Computed values

Ba2AgSi (R3m) was studied in r2SCAN (remark: doubtful), where its phonon-limited resistivity at 300 K equals 42.6 μΩ cm.